wurtzite ZnO (space group P63mc), Ag on Zn's site next to interstitial H, charge +1, spin 1/2, about Cs symmetry, nucleus: Zn with 4 O at 1.94 to 2.01 Å, 3.03 Å from the atom with the most spin, mean of 2 alike / r2SCAN on HSE06 geometries (remark: sensitive to the k-mesh; the sign means little, as η is near 1) / CQ(⁶⁷Zn): 9.59 MHz